Computed values

Si, Al-Sn pair (AlSi–SnSi), most favourable atomic arrangement for each defect charge / HSE (remark: the pair may not be bound) / relaxation volume (charge -1, Fermi level at the valence band top) 16.5 Å³ / relaxation volume (charge -1, Fermi level at the conduction band bottom) 19.3 Å³ / slope of the formation energy with tensile biaxial strain in the (001) plane (charge -1, Fermi level at the valence band top) -127 meV/% / slope of the formation energy with tensile strain under uniaxial stress along [110] (charge -1, Fermi level at the valence band top, minimum over orientations) -62 meV/% / slope of the formation energy with tensile strain under uniaxial stress along [110] (charge -1, Fermi level at the valence band top, maximum over orientations) -57 meV/%